conversion of surface-bound cyclo[C(CHCH)CCCHCH] to cyclo[C(CHC)CCCHCH] by O adatoms, with OH* as co-product, on Ru(101̄5)
functional: rev-vdW-DF2
remark: this method missed its lab check
activation energy relative to the separately adsorbed reactants: 1.41 eV

perovskite SrHfO₃ with 1 N_O and 1 F_O substitutions in 8 formula units, lowest arrangement found, stress-free, space group P1, pseudocubic axes a ≤ b ≤ c, single domain at 0 K and fixed strain
functional: DFT-LDA
remark: not checked against measurements
large-signal permittivity along c over ±1 MV/cm: 27.0
P_c(E_c = 1 MV/cm) − P_c(0) for a field along c: 2.30 μC/cm2
stored energy density U under an electric field of 1 MV/cm along c: 1.15 J/cm³

[Co(H₂PO₄)(H₂O)₅]2+ = [Co(HPO₄)(H₂O)₅]+ + H+ (aqueous), ligand, in any protonation state: phosphate
functional: r2SCAN-D4/SMD//B3LYP-D4 with 12 explicit outer waters
remark: the same calculation in ωB97M-V/SMD missed its lab check; the method's mean absolute error on like measurements is 2.6 log units; a structure keeps a stray imaginary mode
acid dissociation exponent at 25 °C: -2.3

NH(a) + O(a) → OH(a) + N(a) on Ir(211)
functional: r2SCAN+rVV10//rev-vdW-DF2
remark: the same calculation in rev-vdW-DF2 missed its lab check
activation energy relative to the separately adsorbed reactants: 1.02 eV

B20 CoSi (space group P213)
functional: RPBE + Boltzmann transport
remark: the same calculation in r2SCAN missed its lab check
λ_mfp at 295 K, from ρλ/ρ_e-ph: 14.2 nm
current-weighted electron mean free path at 295 K: 26.2 nm

bare rhodium(111), H2 adsorbed, 0.99 nm² cell
functional: transition-state theory on optB88-vdW//r2SCAN+rVV10
remark: not checked against measurements; its electronic state is in doubt; r2SCAN+rVV10's magnetism here may be an artefact; the adsorbed molecule has a nearly broken bond
Arrhenius E_a for molecular desorption at 250 °C: 0.32 eV
decadic logarithm of the molecular desorption rate constant in s⁻¹ at 150 °C: 10.2
decadic logarithm of the molecular desorption rate constant in s⁻¹ at 250 °C: 11.0
decadic logarithm of the molecular desorption rate constant in s⁻¹ at 350 °C: 11.5
decadic logarithm of the molecular desorption rate constant in s⁻¹ at 450 °C: 11.8

zinc-blende AlP (space group F-43m), Ta on Al's site, neutral, 2 unpaired electrons, 1e20 defects/cm³
functional: r2SCAN + T-matrix and Boltzmann transport
remark: this method missed its lab check; leaves out scattering by the defect's spin or reorientation
phonon thermal conductivity degradation (T = 300 K): 63 %
excess thermal resistivity at 300 K: 16 m K/kW

complex-formation step [Au(H₂O)₂]⁺ + C₂H₂N₃⁻ → [Au(C₂H₃N₃)(OH)] + H₂O in aqueous medium, ligand, in any protonation state: 1,2,4-triazole
functional: PBE0-D3(BJ)/SMD//B3LYP-D4 with 12 explicit outer waters
remark: the same calculation in ωB97M-V/SMD missed its lab check; the method's mean absolute error on like measurements is 2.2 log units
log K for binding at 25 °C: 13.2

cubic AlCTi₃ (space group Pm3̄m, No. 221), r2SCAN structure
functional: HSE06 + Boltzmann transport with a constant mean free path
remark: not checked against measurements; the lattice has imaginary phonons at 295 K in one or more functionals
orbital contribution to the transverse MR ratio (3-axis avg., B·λ = 100 T·nm): 0.23 %
orbital contribution to the transverse MR ratio (3-axis avg., B·λ = 1000 T·nm): 14 %
orbital Δρ/ρ (B ∥ I, three-axis average, Bℓ = 100 T nm): 0.031 %
orbital Δρ/ρ (B ∥ I, three-axis average, Bℓ = 1000 T nm): 1.2 %

adsorbed Br atom on the Si-terminated HfSi(210) surface (b < c < a)
functional: detailed balance with unit sticking on r2SCAN+rVV10//rev-vdW-DF2
remark: the same calculation in rev-vdW-DF2 missed its lab check on binding energies
log10 k_des(200 °C) in s⁻¹: -24.0
log10 k_des(300 °C) in s⁻¹: -17.4
log10 k_des(400 °C) in s⁻¹: -12.8

SiF2 adsorbed on Si(100)-(2×1), with one OH and one H on each dimer, and every OH on the same side of the row, coverage 0.85 per nm², reacted: SiOHF2 (with OH from the surface, on Si)
functional: ωB97M-V//r2SCAN+rVV10
remark: not checked against measurements; other products may be lower
E_ads for reactive adsorption from the gas phase (negative if exothermic): -2.28 eV

polar orthorhombic (Pca21) HfO2 with Ba on 3.12% of the cation sites and Nb on 6.25% of the cation sites, stress-free, one quasi-random Hf29Nb2BaO64 cell, single domain, axis 1 the long one and 3 along the polarization as counted from fluorite
functional: r²SCAN
remark: not checked against measurements
stress-form piezoelectric constant (e33): -1.40 C m⁻²
stress-form piezoelectric constant (e31): -2.33 C m⁻²
stress-form piezoelectric constant (e32): -1.60 C m⁻²
stress-form piezoelectric constant (e15): -0.28 C m⁻²
stress-form piezoelectric constant (e24): 0.76 C m⁻²

beta-silicon carbide, As_Si center, charge +1, no free-carrier scattering, 1e20 defects/cm³
functional: PBEsol (partly with r2SCAN force constants) + T-matrix and Boltzmann transport
remark: the same calculation in r2SCAN missed its lab check on dopants that give free carriers; the defect's scattering is probably a little low
average inverse relaxation time for phonon-defect scattering at 2 THz: 0.24 ns⁻¹
average inverse relaxation time for phonon-defect scattering at 3 THz: 1.6 ns⁻¹
average inverse relaxation time for phonon-defect scattering at 4 THz: 7.9 ns⁻¹
average inverse relaxation time for phonon-defect scattering at 6 THz: 150 ns⁻¹
average inverse relaxation time for phonon-defect scattering at 8 THz: 95 ns⁻¹
average inverse relaxation time for phonon-defect scattering at 12 THz: 46 ns⁻¹

Si dangling bond (backed by one Ge, one O and one Si) with P in place of the Si near the interface of HfO2/SiO2 on Si0.5Ge0.5(001) strained to Si, 0.6 Å into the Si0.5Ge0.5 from interface 1, the upper (001) face of Si0.5Ge0.5 against SiO2
functional: HSE
remark: one site in one model
net spin polarization N↑ − N↓ in charge state 0: 0.00 Bohr magnetons
shortest bond length of the P atom, to O, charge state 0: 1.661 Å
IAO atomic charge of P for the defect in charge state 0: 0.36 e

missing O atom near the interface of amorphous SiO₂ with amorphous InGaZnO₄, atomistic model 2, 3.2 Å into the amorphous InGaZnO4 from interface 1
functional: HSE
remark: one site in one model; a metastable level; the glass itself may hold the carrier; a nearby site is lower; a lower state of another sort isn't counted; a lower structure may be missing; this method missed its lab check
thermodynamic transition level ε(+2/+1) relative to the valence band maximum of amorphous InGaZnO₄: 2.47 eV

Si:Hf₀.₅Zr₀.₅O₂ in the antipolar Pbca phase, 6.25 cation% Si, clamped to the polar phase's (111) plane at -3% biaxial strain, in its own lowest orientation, one quasi-random Hf15Zr15Si2O64 cell
functional: r2SCAN+rVV10
mean Bader net atomic charge on silicon: 3.28 e
mean Bader net atomic charge on hafnium: 2.72 e
mean Bader net atomic charge on zirconium: 2.69 e
mean Bader net atomic charge on oxygen: -1.37 e

cubic GaAs (gallium arsenide) (space group F4̄3m, No. 216), under a constant hydrostatic pressure of 8 GPa, in tension along [111], other stresses relaxed, stress and strain counted from the hydrostatic state
functional: r²SCAN
d(Ga–As) of the most stretched bond at tensile strain ε = 23.8%: 2.917 Å
d(Ga–As) of the most stretched bond at tensile strain ε = 25%: 2.980 Å

an isolated pair of neutral Na and Mg atoms, lowest electronic state found, head-on collision, by centre-of-mass energy
functional: scalar-relativistic LDA
remark: not checked against measurements
classical turning point at 1000 eV: 0.3357 Å
classical turning point at 3000 eV: 0.2034 Å

polar Pca2₁ ZrO₂ containing Ba on 3.12% of cation sites together with compensating O-site vacancies on 1.56% of O sites, (001) film at -3% biaxial strain, one quasi-random Zr31BaO63 cell
functional: r2SCAN+rVV10
average volume per cation: 32.87 Å³
⟨δ_polar⟩ of the anions from fluorite sites: 0.321 Å
average in-plane normal stress, (σ_1 + σ_2)/2, tension positive: -13.9 GPa

reaction of [Mg(H₂O)₆]²⁺ with NO₃⁻ in water to give [Mg(NO₃)(H₂O)₅]⁺ and H₂O, ligand, in any protonation state: nitrate
functional: r2SCAN-D4/SMD//B3LYP-D4 with 12 explicit outer waters
remark: the same calculation in ωB97M-V/SMD missed its lab check; the method's mean absolute error on like measurements is 1.9 log units
log K for binding at 25 °C: -0.1

InGaZnO₄ (amorphous, bare surface), intact adsorbed MoO2Cl2, coverage 0.86 per nm²
functional: r2SCAN on r2SCAN+rVV10 geometries
remark: one small patch, and a learned potential made the glass; partly dissociated, with a bond stretched by over 18%; at best metastable, as a reacted form is lower
vacuum level (VL) shift due to the adsorbate, referenced to the adsorbate-free surface: 0.07 eV

amorphous SiO2 with 4.1 OH per nm², reaction O-[C3H9Si]* + TaCl5 → O-TaCl4* + [C3H9Si]Cl at a full inhibitor layer of (dimethylamino)trimethylsilane (bound by SiMe3(NMe2) + H* → SiC3H9* + C2H7N; 2.8 per nm²), 1.45 nm² cell
functional: ωB97M-V//r2SCAN+rVV10
remark: not checked against measurements; one patch of a glass that a learned potential made; the slab has a lower form
ΔE, separated reactants → adsorbed products: -0.36 eV
net reaction energy with reactants and products at infinite separation: -0.67 eV

one W atom on free-standing monolayer 1T-HfS2 with one S vacancy in the upper face, at the transition state for passing through
functional: r2SCAN+rVV10
deformation energy of the sheet: 4.23 eV

CoCl₂ (bulk) (space group R-3m), etch reaction CoCl2(s) + HBr(g) → CoClBr(g) + HCl(g)
functional: HSE06-D3(BJ)//r2SCAN+rVV10
remark: only r2SCAN+rVV10 has a lab check's verdict
overall energy of reaction per atom etched: 2.21 eV